DFT results

Formula; Space group; Method; Enthalpy of formation [eV per atom]
Hg2O; P21/c, #14; r2SCAN+rVV10; -0.28